Fe8Si (space group I4/mmm, #139), (110) face, thickness t = 10.3 Å
functional: vdW-DF-cx
total magnetic moment per atom: 2.0 Bohr magnetons per atom

PrCd2 (space group P6/mmm, #191), (10-10) face, thickness t = 8.8 Å
functional: LDA (VWN)
total magnetic moment per atom: 1.0 Bohr magnetons per atom

Mg5VO6 (space group C2/m, #12)
functional: DFT-HSE06
total magnetic moment per atom: 0.2 Bohr magnetons per atom

VCoAs, (110)-cut slab, thickness: approx. 8 Å, indexing: ordered cell, substitution: Ru for outermost Co
functional: DFT-PBEsol
total magnetic moment per atom: 0.1 Bohr magnetons per atom

Ni3Sn-type UPt3
functional: DFT-PBEsol
total magnetic moment per atom: 0.3 Bohr magnetons per atom

PuOF (space group P4/nmm), (100) surface, 5.9 Å film
functional: DFT-PBEsol
total magnetic moment per atom: 1.7 Bohr magnetons per atom

Co2Ni2Cu (space group P-3m1, #164), (10-10) face, thickness t = 8.5 Å
functional: DFT-PBEsol
total magnetic moment per atom: 0.9 Bohr magnetons per atom

NpSe (space group Fm-3m, #225), (110) face, thickness t = 8.0 Å
functional: LDA+SOC
total magnetic moment per atom: 1.8 Bohr magnetons per atom